Q: What does r²SCAN give for an In atom (neighbours O at 1.97, 2.03, 2.08 and 2.22 Å; nearest metal Zn at 2.90 Å; 2.39 Å from the defect) at an O vacancy holding two H (charge +1; as two H on metals; the missing O was bonded to 2 In and 1 Ga; nearest metals Ga at 1.7 Å, In at 2.0 Å, In at 2.4 Å, Ga at 3.3 Å and Zn at 3.9 Å) in low-density amorphous structure of InGaZnO4 at 4.75 grams per cubic centimetre (remark: a learned potential made the glass; the structure isn't a minimum in HSE06; this method's Ga and In couplings were 30 to 70% too small in two measured radicals; the isotropic part lacks core polarization; this form is never the stable one in HSE06)?
A: The ¹¹⁵In isotropic hyperfine coupling constant is -41.9 MHz, the ¹¹⁵In A-tensor principal value (smallest by absolute value) is -40.2 MHz, the ¹¹⁵In hyperfine coupling tensor principal component (intermediate in magnitude) is -41.0 MHz and the principal value of A(¹¹⁵In) with the largest magnitude is -44.6 MHz.